Simulation summary

Compound; System; Theory; Remark; Result
bare Cu(111); "C atom (bonded to H, 2 C and Ir; one of 5 alike) of intact adsorbed (1,3-cyclohexadiene)(methylcyclopentadienyl)iridium, coverage 0.67 per nm²"; RPBE ΔSCF on r²SCAN+rVV10 geometries; "not checked against measurements; partly dissociated, with a bond stretched by over 18%"; core-level C 1s binding-energy shift (relative to C bonded to H, 2 C and Ir in gaseous Ir(MeCp)(chd), a mean over 5 such atoms, after adding the adsorbate-free surface's work function) -0.93 eV
β-Si₃N₄ (0001) with surface densities of 6.0 nm⁻² for NH₂ and 6.0 nm⁻² for NH; "C atom (in C12H29N3Ta; bonded to N and 3 C) of the adsorbed product of the step N-H* + Ta(NtBu)(NEt2)3 → N-Ta(NtBu)(NEt2)2* + HNEt2, coverage 0.67 per nm²"; r²SCAN ΔSCF on r²SCAN+rVV10 geometries; "not checked against measurements; the product may have lower forms"; "core-level C 1s binding-energy shift (relative to C bonded to N and 3 C in gaseous Ta(NtBu)(NEt2)3) -0.69 eV; initial-state part of the C 1s shift (relative to C bonded to N and 3 C in gaseous Ta(NtBu)(NEt2)3) 0.04 eV; final-state (screening) part of the C 1s shift (relative to C bonded to N and 3 C in gaseous Ta(NtBu)(NEt2)3) -0.73 eV"
clean (112̄0) surface of the 4H polytype of SiC; "C atom (bonded to 3 H and N; one of 8 alike) of intact adsorbed Hf(NMe2)4, coverage 0.93 per nm²"; HSE06 ΔSCF on r²SCAN+rVV10 geometries; "not checked against measurements; partly dissociated, with a bond stretched by over 18%"; core-level C 1s binding-energy shift (relative to C bonded to 3 H and N in gaseous Hf(NMe2)4, a mean over 8 such atoms) 0.62 eV
Si(100)-(2×1), with one OH and one H on each dimer, and every OH on the same side of the row; "C atom (in C12H33HfN4; bonded to 3 H and N; one of 4 alike) of reacted Hf(NEtMe)4 (turned into C12H33HfN4 (with H from the slab, on O)), coverage 0.42 per nm²"; HSE06 ΔSCF on r²SCAN+rVV10 geometries; "not checked against measurements; the surface is metastable, as it has a lower form; other products may be lower"; core-level C 1s binding-energy shift (relative to C bonded to 3 H and N in gaseous Hf(NEtMe)4, a mean over 4 such atoms) -1.31 eV